trigonal SnYKBr6 (space group P-31c, No. 163), Sn-119 Mossbauer data by r2SCAN+rVV10 => chemical isomer shift of tin relative to SnO2 or CaSnO3 4.24 mm/s, Sn Mössbauer ΔEQ -0.07 mm/s, Vzz(Sn) 0.88 ×10²¹ V/m², Sn quadrupolar asymmetry parameter ηQ 0.00
tetragonal SnSrBaBr6 (space group P42nm, No. 102), Sn-119 Mossbauer data by r2SCAN+rVV10 => chemical isomer shift of tin relative to SnO2 or CaSnO3 4.25 mm/s, Sn Mössbauer ΔEQ 0.12 mm/s, Vzz(Sn) -1.40 ×10²¹ V/m², Sn quadrupolar asymmetry parameter ηQ 0.51